DFT results

Y<sub>3</sub>GaO<sub>6</sub> (Cmc2<sub>1</sub>), conduction electrons by HSE06 + spin-orbit coupling -> thermoelectric power at 900 K and a carrier density of 1e+18 cm⁻³ -539 uV/K, thermoelectric power at 900 K and a carrier density of 1e+19 cm⁻³ -343 uV/K, thermoelectric power at 900 K and a carrier density of 1e+20 cm⁻³ -160 uV/K
BiNbO4 (Cmc21), holes by HSE06 + spin-orbit coupling -> thermoelectric power at 900 K and a carrier density of 1e+18 cm⁻³ 845 uV/K, thermoelectric power at 900 K and a carrier density of 1e+19 cm⁻³ 647 uV/K, thermoelectric power at 900 K and a carrier density of 1e+20 cm⁻³ 449 uV/K, thermoelectric power at 900 K and a carrier density of 1e+21 cm⁻³ 251 uV/K
TiTa(PO4)3 (R3c), holes by r²SCAN + spin-orbit coupling (remark: The holes are so heavy that they may hop rather than move in bands, which the calculation assumes) -> thermoelectric power at 900 K and a carrier density of 1e+18 cm⁻³ 822 uV/K, thermoelectric power at 900 K and a carrier density of 1e+19 cm⁻³ 624 uV/K, thermoelectric power at 900 K and a carrier density of 1e+20 cm⁻³ 425 uV/K, thermoelectric power at 900 K and a carrier density of 1e+21 cm⁻³ 228 uV/K
PbS<sub>3</sub> (P2<sub>1</sub>/m), hole transport by HSE06 + spin-orbit coupling -> thermoelectric power at 900 K and a carrier density of 1e+18 cm⁻³ 151 uV/K, thermoelectric power at 900 K and a carrier density of 1e+19 cm⁻³ 332 uV/K, thermoelectric power at 900 K and a carrier density of 1e+20 cm⁻³ 172 uV/K, thermoelectric power at 900 K and a carrier density of 1e+21 cm⁻³ 76 uV/K
chalcopyrite CuBSe2 (I-42d), holes by r²SCAN + spin-orbit coupling -> thermoelectric power at 900 K and a carrier density of 1e+18 cm⁻³ 689 uV/K, thermoelectric power at 900 K and a carrier density of 1e+19 cm⁻³ 492 uV/K, thermoelectric power at 900 K and a carrier density of 1e+20 cm⁻³ 306 uV/K, thermoelectric power at 900 K and a carrier density of 1e+21 cm⁻³ 158 uV/K
C<sub>5</sub>H<sub>5</sub>Cs (Pnma), conduction electrons by r²SCAN + spin-orbit coupling -> thermoelectric power at 900 K and a carrier density of 1e+18 cm⁻³ -721 uV/K, thermoelectric power at 900 K and a carrier density of 1e+19 cm⁻³ -523 uV/K, thermoelectric power at 900 K and a carrier density of 1e+20 cm⁻³ -326 uV/K, thermoelectric power at 900 K and a carrier density of 1e+21 cm⁻³ -142 uV/K
AgSb(PO<sub>4</sub>)<sub>2</sub> (P-3), conduction electrons by r²SCAN + spin-orbit coupling -> thermoelectric power at 900 K and a carrier density of 1e+18 cm⁻³ -559 uV/K, thermoelectric power at 900 K and a carrier density of 1e+19 cm⁻³ -362 uV/K, thermoelectric power at 900 K and a carrier density of 1e+20 cm⁻³ -176 uV/K, thermoelectric power at 900 K and a carrier density of 1e+21 cm⁻³ -39 uV/K
CaAl<sub>2</sub>Sb<sub>2</sub>O<sub>7</sub> (R32), hole transport by r²SCAN + spin-orbit coupling -> thermoelectric power at 900 K and a carrier density of 1e+18 cm⁻³ 801 uV/K, thermoelectric power at 900 K and a carrier density of 1e+19 cm⁻³ 603 uV/K, thermoelectric power at 900 K and a carrier density of 1e+20 cm⁻³ 406 uV/K, thermoelectric power at 900 K and a carrier density of 1e+21 cm⁻³ 220 uV/K